Computed values

With PBEsol + spin-orbit coupling + Landauer transport, we obtain for Cl at the Σ3 (112)[1-10] coherent twin boundary in bcc W (substitutional (W replaced), solute loading 8.13 atoms per nm²) (remark: the same calculation in r2SCAN missed its lab check on pure metals' clean boundaries; the solute changed the boundary's structure; may not be converged) a RA_doped − RA_clean of 1.01 fΩ m², an AR of 2.20 fΩ m², an average probability of electron reflection of 63.2 % and an area-normalized Landauer conductance of 0.2873 ×10¹⁵ S/m².